Simulation summary

LDA gives Se2Te2TiW (P3m1, #156) a density of states within about 0.4 eV of the Fermi energy of 0.456 states/eV per atom. r2SCAN predicts that a Mo-on-Fe substitution (site 1 of 2) in B4CoFe2Ni (Pm, #6) (site fraction 1/8) (remark: doubtful) has a density of states within about 0.4 eV of the Fermi energy of 0.466 states/eV per atom, a spin polarization near E_F of -10.21 %, a net spin magnetic moment per cell of 9.029 μB and a largest local magnetic moment (spin contribution) of 1.883 μB. TPSS predicts that a Sn-on-In substitution (site 6 of 6) in In6N5P (P3m1, #156) (5.56% Sn doping) has a density of states within about 0.4 eV of the Fermi energy of 0.086 states/eV per atom. PBEsol gives a W-on-Ti substitution in BeNi2Ti (P4/mmm, #123) (25% W doping) a density of states within about 0.4 eV of the Fermi energy of 0.614 states/eV per atom. PBE predicts that AsFeRe (P-62m, #189) has a density of states within about 0.4 eV of the Fermi energy of 0.794 states/eV per atom, a spin polarization near E_F of 5.25 % and a largest local magnetic moment (spin contribution) of 0.342 μB. LDA predicts that an In-on-Si substitution in FeB-type LaSi (Pnma, #62) (12.5% In doping) has a density of states within about 0.4 eV of the Fermi energy of 0.829 states/eV per atom. LDA gives an Al-on-Si substitution (site 1 of 2) in 6R-CaSi2 (6.25% Al doping) a density of states within about 0.4 eV of the Fermi energy of 0.203 states/eV per atom. PBEsol predicts that neutral antisite W on the Ta sublattice (next to 4 Mo, 6 Ta and 4 W) in Mo2Ta3W (Amm2, #38) (24-atom simulation cell) has a density of states within about 0.4 eV of the Fermi energy of 0.625 states/eV per atom. PBEsol predicts that a Bi-on-Pt substitution in PtSe2Te2Ti (P-3m1, #164) (site fraction 1/4) has a density of states within about 0.4 eV of the Fermi energy of 0.598 states/eV per atom, a net spin magnetic moment per cell of 0.000 μB and a largest local magnetic moment (spin contribution) of 0.000 μB. PBEsol gives a neutral W vacancy defect in ordered W0.5Mo0.5Si2 (Cmme, #67) (36-atom simulation cell) a density of states within about 0.4 eV of the Fermi energy of 0.141 states/eV per atom. RPBE predicts that FeInO3 (P63/mmc, #194) has a density of states within about 0.4 eV of the Fermi energy of 0.517 states/eV per atom, a spin polarization near E_F of 0.49 % and a largest local magnetic moment (spin contribution) of 3.559 μB. PBEsol predicts that a Mo-on-Re substitution in Re2Ta (I4/mmm, #139) (site fraction 1/18) (remark: doubtful: the k-mesh, or the interpolation on it, may be too coarse) has a density of states within about 0.4 eV of the Fermi energy of 0.638 states/eV per atom. WC predicts that a Ga-on-Ge substitution (site 2 of 2) in CGe2Si5 (R3m, #160) (site fraction 1/8) has a density of states within about 0.4 eV of the Fermi energy of 0.132 states/eV per atom. PBE+D3(BJ) predicts that Al3As3N8 (Pm) has a density of states within about 0.4 eV of the Fermi energy of 0.053 states/eV per atom. PBEsol gives Si-II a density of states within about 0.4 eV of the Fermi energy of 0.384 states/eV per atom. PW91 gives CoLu2PtSb2 (R3m, #160) a density of states within about 0.4 eV of the Fermi energy of 0.610 states/eV per atom.